Computed values

compound & system & method & remark & energy of the transition state with respect to the separated reactants [eV] \\
\hline
pristine (100) surface of TiN & reaction NiCp2 → Ni(C5H5)* + C5H5* (NiCp2 = bis(cyclopentadienyl)nickel), 1.16 nm² cell & optB88-vdW//r2SCAN+rVV10 & r2SCAN+rVV10 missed its lab check on barriers; from a constrained structure, not a true saddle & -1.72 \\